Within r2SCAN, the (11-1) Sc<sub>2</sub>Mn<sub>3</sub>Ir surface in C2/m, No. 12 is found to have an E<sub>vac</sub> − E<sub>F</sub> of 3.76 eV. the (001) NbAu<sub>3</sub> surface in P4/mmm, No. 123 was studied in r2SCAN, where its E<sub>vac</sub> − E<sub>F</sub> equals 4.95 eV. Within r2SCAN, the (10-1) Tb<sub>3</sub>GaS<sub>2</sub> surface in C2/m, No. 12 is found to have an E<sub>vac</sub> − E<sub>F</sub> of 3.37 eV. The (110) surface of Sc2RuRh in Fm-3m was studied in r2SCAN+rVV10, where its E<sub>vac</sub> − E<sub>F</sub> equals 4.16 eV. the (100) CaCu<sub>2</sub>Sn<sub>2</sub> surface in P4/nmm, No. 129 was studied in r2SCAN, where its E<sub>vac</sub> − E<sub>F</sub> equals 4.12 eV. Within r2SCAN, the (10-14) Au<sub>8</sub>Zn<sub>2</sub>Sb surface in R-3c, No. 167 is found to have an E<sub>vac</sub> − E<sub>F</sub> of 4.74 eV. Within r2SCAN, the (0001) surface of Y6VO12 in R-3 is found to have an E<sub>vac</sub> − E<sub>F</sub> of 6.20 eV. Within r2SCAN+rVV10, the (111) LiRhAl<sub>2</sub> surface in Fm-3m, No. 225 is found to have an E<sub>vac</sub> − E<sub>F</sub> of 3.39 eV.